Calculated properties

## YbPd2Pt (space group P4/mmm)
LDA (VWN) results
average DOS within approximately ±0.4 eV of the Fermi level: 4.290 states/eV per atom

## orthorhombic Ni4ZrHf2Si4 (space group Immm, No. 71)
PBEsol results
atomic volume: 13.8 Å³ per atom

## tetragonal ZrY2Sb3 (space group I4/mmm, No. 139), point defect Pb_Sb (next to 2 Y and 4 Zr), 1 out of 15
HSE06 results
average DOS within approximately ±0.4 eV of the Fermi level: 0.296 states/eV per atom

## wolframite-type magnesium molybdate (space group P2/c, No. 13), point defect Ag_Mo, 1 out of 4
PBEsol results
ΔE_sub: 11.49 eV